{"formula": "reaction Al(CH3CH(CH2)CH3)2(iPr-amd)* → Al(CH3CH(CH2)CH3)(iPr-amd)* + CH3CH(CH2)CH3* on Al-terminated Ni2Al3(10-11)", "case": "iPr-amd: N,N'-diisopropylacetamidinate", "xc": "harmonic transition-state theory on optB88-vdW//rev-vdW-DF2", "remark": "the same calculation in rev-vdW-DF2 missed its lab check on barriers", "log10 of the forward rate constant in s⁻¹ (200 °C)": 5.3, "log10 of the forward rate constant in s⁻¹ (300 °C)": 6.7, "log10 of the forward rate constant in s⁻¹ (400 °C)": 7.6, "log10 of the backward rate constant in s⁻¹ (300 °C, per site at unit coverages)": -5.2, "log10 of the reaction probability per collision from the gas (300 °C)": -0.1}
{"formula": "ZrSiO4", "sg": "I41/amd", "case": "F on O's site next to a vacancy of O, charge -2, spin 1/2, about Cs symmetry, nucleus: O with 1 Si at 1.63 Å and 2 Zr at 2.06 to 2.34 Å, 2.34 Å from the atom with the most spin, mean of 2 alike", "xc": "r2SCAN on HSE06 geometries", "quadrupole coupling eQVzz/h of ¹⁷O [MHz]": -3.23, "net spin on the atom (in its Voronoi cell) [electrons]": 0.020}
{"formula": "HCHO* → HCO* + H* on Mo(110) already carrying 1.8 × 10¹⁴ CH2CHCHCH2/cm²", "case": "supercell area of 1.12 nm²", "xc": "harmonic transition-state theory on optB88-vdW//rev-vdW-DF2", "remark": "the same calculation in rev-vdW-DF2 missed its lab check on clean surfaces' barriers; the layer has a lower arrangement that the search missed; any barrier to entering the layer is left out", "log10 of the reaction probability per collision from the gas (300 °C, if the layer doesn't block it)": 0.0}
{"formula": "Sn segregated at the Σ9 (114)[1-10] symmetric tilt grain boundary in fcc Ir", "case": "solute on the Ir site 0.6 Å away from the interface plane, boundary area of 1.25 nm² per solute atom", "xc": "DFT (r2SCAN)", "remark": "this method missed its lab check", "segregation energy from a substitutional site in bulk Ir (negative if bound) [eV]": -0.85}